Simulation summary

An Al-on-Pt substitution in PtAg3 (space group Pm-3m) (on 1 of 8 sublattice sites) was studied in DFT-HSE06, where its density of states within about 0.4 eV of the Fermi level equals 0.209 states/eV per atom. Ti3Ni13 (space group P-6m2) was studied in BEEF-vdW, where its density of states within about 0.4 eV of the Fermi level equals 1.063 states/eV per atom, its spin polarisation near the Fermi level equals -21.68 % and its largest spin moment on one atom equals 0.575 μB. Within DFT-HSE06, neutral antisite Mo on the Ir sublattice (next to 12 Ir) in MoIr7 (space group Fm-3m) (supercell size: 32 atoms) is found to have a density of states within about 0.4 eV of the Fermi level of 0.611 states/eV per atom. Within DFT (LDA), neutral antisite Mg on the In sublattice in Mg9In2Al (space group P4/mmm) (supercell size: 48 atoms) is found to have a density of states within about 0.4 eV of the Fermi level of 0.405 states/eV per atom.